DFT results

Q: What does rev-vdW-DF2//r2SCAN+rVV10 give for the reaction O-H* + Hf(NMe2)4 → O-Hf(NMe2)3* + HNMe2 (Hf(NMe2)4 = tetrakis(dimethylamido)hafnium) at a full inhibitor layer of aniline (bound by aniline + OH* → C6H6N* + H2O; 4.6 per nm²), less one molecule per cell, on OH-covered m-HfO2(-111) (terminal hydroxyls: 2.3 nm⁻², bridging hydroxyls: 2.3 nm⁻²) (supercell area of 1.31 nm²) (remark: not checked against measurements; a higher saddle may lie on the way; from a constrained structure, not a true saddle)?
A: The apparent barrier (transition state vs. separated reactants) is 3.06 eV, the reaction barrier from the adsorbed state is 3.67 eV and the increase in TS energy caused by the inhibitor, relative to the uninhibited surface, each at its best site is 5.17 eV.